GGA-PBEsol gives CSL Σ5 symmetric tilt grain boundary on (310), tilt axis [001], in fcc Ir (remark: the same calculation in r2SCAN missed its lab check) a γGB of 1.817 J m-2. RPBE gives the (411) twin boundary in θ-CuAl2 (remark: not checked against measurements) a γGB of 0.410 J m-2. r²SCAN predicts that the asymmetrical tilt boundary (6̄ 6 5)/(7̄ 7 1) in face-centered cubic copper, tilt axis [110], misorientation 24.7° (remark: not checked against measurements; a lower structure may exist; may depend on the cell's size) has a γGB of 0.87 J m-2. RPBE predicts that the Σ9 (110)/(-7-78)[1-10] asymmetric tilt grain boundary in bcc W (remark: the same calculation in r2SCAN missed its lab check) has a γGB of 2.613 J m-2.